compound & symmetry & expt. & functional & result \\
\hline
tetragonal AlNdSrGeO6 & I-4 & - & r2SCAN meta-GGA & mass per unit volume 6.57 g/cm3 \\
hexagonal Al3Ca & P63/mmc & - & r2SCAN meta-GGA & mass per unit volume 2.47 g/cm3; energy relative to competing phases 12 meV per atom; atomisation energy per atom 3.47 eV per atom; density of states at the Fermi level 0.42 per eV per atom \\
Mn4AlB5 & Pmmm & - & r2SCAN meta-GGA & mass per unit volume 5.72 g/cm3; energy relative to competing phases 111 meV per atom; atomisation energy per atom 5.04 eV per atom; density of states at the Fermi level 0.38 per eV per atom \\
trigonal GeI2 & P-3m1 & - & r²SCAN+rVV10 & mass per unit volume 5.08 g/cm3; energy relative to competing phases -41 meV per atom; atomisation energy per atom 2.63 eV per atom \\
V4Si4SbAs3 & P4mm & - & revTPSS & mass per unit volume 6.29 g/cm3; density of states at the Fermi level 0.19 per eV per atom \\
cubic AlCuBa & P213 & - & r2SCAN meta-GGA & mass per unit volume 4.74 g/cm3; energy relative to competing phases 36 meV per atom; atomisation energy per atom 3.38 eV per atom; density of states at the Fermi level 0.23 per eV per atom \\
α-B6O & - & density 2.601 g/cm³ & r2SCAN meta-GGA & mass per unit volume 2.62 g/cm3; energy relative to competing phases -40 meV per atom; atomisation energy per atom 6.43 eV per atom \\
ScCu4Al & F-43m & - & r2SCAN meta-GGA & mass per unit volume 6.62 g/cm3; energy relative to competing phases -6 meV per atom; atomisation energy per atom 4.17 eV per atom; density of states at the Fermi level 0.12 per eV per atom \\
monoclinic Pt4Br7F9 & P2 & - & rev-vdW-DF2 & mass per unit volume 6.89 g/cm3; energy relative to competing phases 42 meV per atom \\
Na3Li(SO4)2 & P-1 & - & r²SCAN+rVV10 & mass per unit volume 2.77 g/cm3; energy relative to competing phases 25 meV per atom; atomisation energy per atom 4.41 eV per atom \\
ζ-V2O5 & - & V2O5 (Pmmn): density 3370 kg/m³, or 3.37 g/cm³ (298 K) & r²SCAN+D4 & mass per unit volume 3.48 g/cm3; energy relative to competing phases 66 meV per atom \\
monoclinic NH4Mo3S6·NH3 & Pm & - & r²SCAN+rVV10 & mass per unit volume 3.56 g/cm3; energy relative to competing phases 31 meV per atom; atomisation energy per atom 4.09 eV per atom; density of states at the Fermi level 0.11 per eV per atom \\
tetragonal HfYN2 & P4/mmm & - & r2SCAN meta-GGA & mass per unit volume 9.49 g/cm3; energy relative to competing phases 69 meV per atom; atomisation energy per atom 6.92 eV per atom; density of states at the Fermi level 0.20 per eV per atom \\
tetragonal Pd2Os2TiHf2 & I4/mmm & - & GGA-PBEsol & mass per unit volume 14.86 g/cm3; energy relative to competing phases 67 meV per atom; density of states at the Fermi level 0.37 per eV per atom \\
Hf2Si2AsTe & Pmna & - & r2SCAN meta-GGA & mass per unit volume 8.92 g/cm3; atomisation energy per atom 5.27 eV per atom; density of states at the Fermi level 0.316 per eV per atom \\
orthorhombic Sn3NiPr & Cmmm & - & r2SCAN meta-GGA & mass per unit volume 7.70 g/cm3; energy relative to competing phases -32 meV per atom; density of states at the Fermi level 0.28 per eV per atom \\
tetragonal RuLi4H6 & P4/mnc & - & r²SCAN+rVV10 & mass per unit volume 2.22 g/cm3; energy relative to competing phases 10 meV per atom; atomisation energy per atom 2.95 eV per atom \\
Li3Ag2Al3Se6Br2 & I-43m & - & r²SCAN+rVV10 & mass per unit volume 4.10 g/cm3; energy relative to competing phases 36 meV per atom; atomisation energy per atom 3.66 eV per atom \\
tetragonal Os5Ti3Ge2 & P4/mbm & - & r2SCAN meta-GGA & mass per unit volume 13.55 g/cm3; energy relative to competing phases 353 meV per atom; atomisation energy per atom 6.41 eV per atom; density of states at the Fermi level 0.22 per eV per atom \\
triclinic Ba11As4Se5 & P1 & - & r2SCAN meta-GGA & mass per unit volume 5.05 g/cm3; atomisation energy per atom 4.14 eV per atom \\
LiInS2 & I41/amd & LiInS2 (orthorhombic, Pna21): density 3.54 g/cm³ & r2SCAN meta-GGA & mass per unit volume 4.06 g/cm3; energy relative to competing phases 79 meV per atom; atomisation energy per atom 3.53 eV per atom \\
Y2Mg7OsAu8Sn9 & Imm2 & - & GGA-PBEsol & mass per unit volume 8.67 g/cm3; density of states at the Fermi level 0.46 per eV per atom \\
Sr3AsCl3 & Pm-3m & - & r²SCAN+rVV10 & mass per unit volume 3.33 g/cm3; energy relative to competing phases 17 meV per atom; atomisation energy per atom 4.22 eV per atom \\
triclinic ScMgLiTeO6 & P1 & - & r2SCAN meta-GGA & mass per unit volume 4.41 g/cm3; energy relative to competing phases 17 meV per atom; atomisation energy per atom 5.08 eV per atom \\